First-principles data

compound  case  theory  remark  summed infrared intensity of their stretches (after the step, field normal to the surface) [km/mol]
α-cristobalite SiO2(101) with a single-silanol density of 4.9 nm⁻²  those unreacted O-H bonds that were held in place (5 per cell) around the step O-H* + Hf(MeCp)2Me(OMe) → O-Hf(MeCp)Me(OMe)* + MeCpH, A_cell = 1.6 nm²  finite-field PBEsol  not checked against measurements; the product may have lower forms; each bond is taken as a local mode  37